First-principles data

Tetrakis(dimethylamido)hafnium adsorbed on a full inhibitor layer of (dimethylamino)dimethyl(3,3,3-trifluoropropyl)silane (bound by SiMe2(C2H4CF3)(NMe2) + H* → SiC5H10F3* + C2H7N; 1.7 per nm²) on non-crystalline HfO2 with 6.7 surface OH groups per square nanometer (1.19 nm² cell) was studied in optB88-vdW//r²SCAN+rVV10 (remark: not checked against measurements; one patch of a glass that a learned potential made), where its molecular adsorption energy (negative if bound) equals -1.05 eV.